non-crystalline Si3N4 with 4.3 surface NH2 and 4.3 surface NH per square nanometer, pyridine adsorbed, 1.16 nm² periodic slab, gas held at 10 Pa
functional: transition-state theory on ωB97M-V//r2SCAN+rVV10
remark: not checked against measurements; one patch of a glass that a learned potential made; the slab has a lower form
log10 θ_eq of the intact molecule at 250 °C, neglecting reactions: -6.8

TiN(111), with a full layer of O in the places of the next N, and H on one O in three, HfI4 adsorbed, 0.93 nm² cell, gas at 10 Pa
functional: transition-state theory on r2SCAN+rVV10
remark: not checked against measurements
log10 θ_eq of the intact molecule at 250 °C, neglecting reactions: -1.4

amorphous HfO2 surface bearing 6.7 OH groups per nm², (cyclopentadienyl)tris(dimethylamido)hafnium adsorbed on a full inhibitor layer of (dimethylamino)trimethylsilane (bound by SiMe3(NMe2) + H* → SiC3H9* + C2H7N; 2.5 per nm²), 1.19 nm² periodic slab, gas held at 10 Pa
functional: transition-state theory on optB88-vdW//r2SCAN+rVV10
remark: not checked against measurements; one patch of a glass that a learned potential made; with estimated vibrations
log10 θ_eq of the intact molecule at 250 °C, neglecting reactions: -5.1

amorphous Al2O3 surface bearing 7.2 OH groups per nm², thiophene adsorbed, 1.11 nm² periodic slab, gas held at 10 Pa
functional: transition-state theory on r2SCAN+rVV10
remark: not checked against measurements; includes a surface proton's move; one patch of a glass that a learned potential made; the slab has a lower form
log10 θ_eq of the intact molecule at 250 °C, neglecting reactions: -5.7

amorphous SiO2 with 4.1 OH per nm², tricarbonyl(cycloheptatriene)molybdenum adsorbed on a full inhibitor layer of (dimethylamino)trimethylsilane (bound by SiMe3(NMe2) + H* → SiC3H9* + C2H7N; 2.8 per nm²), 1.45 nm² cell, gas at 10 Pa
functional: transition-state theory on rev-vdW-DF2//r2SCAN+rVV10
remark: not checked against measurements; one patch of a glass that a learned potential made; the slab has a lower form; with estimated vibrations
log10 θ_eq of the intact molecule at 250 °C, neglecting reactions: -9.8

clean Ru(0001), pentakis(dimethylamido)tantalum adsorbed on a full inhibitor layer of acetic acid (bound by AcOH → C2H3O2* + ½ H2; 7.6 per nm²), 1.57 nm² periodic slab, gas held at 10 Pa
functional: transition-state theory on rev-vdW-DF2//r2SCAN+rVV10
remark: not checked against measurements; with estimated vibrations
log10 θ_eq of the intact molecule at 250 °C, neglecting reactions: -11.5

clean Cu(111), RuO4 adsorbed on a full inhibitor layer of 1-hexyne (bound by BuCCH → C6H9* + ½ H2; 6.1 per nm²), less one molecule per cell,, 1.48 nm² periodic slab, gas held at 10 Pa
functional: transition-state theory on optB88-vdW//r2SCAN+rVV10
remark: not checked against measurements; the inhibitors move aside, over an unknown barrier; with estimated vibrations
log10 θ_eq of the intact molecule at 250 °C, neglecting reactions: 0.0

amorphous TiO2 with 4.1 OH per nm², tricarbonyl(trimethylenemethane)ruthenium adsorbed on a full inhibitor layer of pyridine (bound by pyridine + H* → C5H6N*; 1.4 per nm²), 1.46 nm² cell, gas at 10 Pa
functional: transition-state theory on ωB97M-V//r2SCAN+rVV10
remark: not checked against measurements; one patch of a glass that a learned potential made; the reference layer relaxed to a lower form; with estimated vibrations
log10 θ_eq of the intact molecule at 250 °C, neglecting reactions: -6.9

clean W(110), WCl5 adsorbed on a full inhibitor layer of acetylacetone (enol) (bound by Hacac → C5H7O2* + ½ H2; 2.7 per nm²), less one molecule per cell,, 1.48 nm² periodic slab, gas held at 10 Pa
functional: transition-state theory on r2SCAN+rVV10
remark: not checked against measurements; with estimated vibrations
log10 θ_eq of the intact molecule at 400 °C, neglecting reactions: 0.0

Cu2O(100) with 5.6 bridging OH per nm² (a model of copper's native oxide), bis(acetylacetonato)dicarbonylruthenium adsorbed, 1.43 nm² cell, gas at 10 Pa
functional: transition-state theory on r2SCAN+rVV10
remark: not checked against measurements
log10 θ_eq of the intact molecule at 250 °C, neglecting reactions: -5.2

H-terminated Si(110) (one H per top-layer Si atom), SiH3Cl adsorbed, 1.25 nm² periodic slab, gas held at 10 Pa
functional: transition-state theory on HSE06-D3(BJ)//r2SCAN+rVV10
remark: not checked against measurements
log10 θ_eq of the intact molecule at 250 °C, neglecting reactions: -8.5

amorphous Ta2O5 with 4.7 OH per nm², HfCl4 adsorbed on a full inhibitor layer of (dimethylamino)trimethylsilane (bound by SiMe3(NMe2) + H* → SiC3H9* + C2H7N; 3.9 per nm²), less one molecule per cell,, 1.27 nm² cell, gas at 10 Pa
functional: transition-state theory on r2SCAN+rVV10
remark: not checked against measurements; one patch of a glass that a learned potential made; the slab has a lower form; with estimated vibrations
log10 θ_eq of the intact molecule at 250 °C, neglecting reactions: -5.3

amorphous InGaZnO4 with 6.9 OH per nm², MoO2Cl2 adsorbed on a full inhibitor layer of aniline (bound by aniline + OH* → C6H6N* + H2O; 4.3 per nm²), less one molecule per cell,, 1.16 nm² cell, gas at 10 Pa
functional: transition-state theory on optB88-vdW//r2SCAN+rVV10
remark: not checked against measurements; one patch of a glass that a learned potential made; the slab has a lower form; with estimated vibrations
log10 θ_eq of the intact molecule at 400 °C, neglecting reactions: -5.6

clean Pt(111), MoCl5 adsorbed on a full inhibitor layer of acetic acid (bound by AcOH → C2H3O2* + ½ H2; 7.2 per nm²), 1.67 nm² periodic slab, gas held at 10 Pa
functional: transition-state theory on r2SCAN+rVV10
remark: not checked against measurements; each molecule is taken to wait as the bound ion; the adsorbed precursor is ionized, so this holds only at about one per cell; with estimated vibrations
log10 θ_eq of the intact molecule at 400 °C, neglecting reactions: -2.3

amorphous WO3 with 4.1 OH/nm² (model of the native oxide on W), MoF6 adsorbed, 1.46 nm² periodic slab, gas held at 10 Pa
functional: transition-state theory on HSE06-D3(BJ)//r2SCAN+rVV10
remark: not checked against measurements; one patch of a glass that a learned potential made
log10 θ_eq of the intact molecule at 250 °C, neglecting reactions: -7.9

bare C54-TiSi2(001), MoCl5 adsorbed, 1.57 nm² cell, gas at 10 Pa
functional: transition-state theory on r2SCAN+rVV10
remark: not checked against measurements; the slab has a lower form
log10 θ_eq of the intact molecule at 250 °C, neglecting reactions: 0.0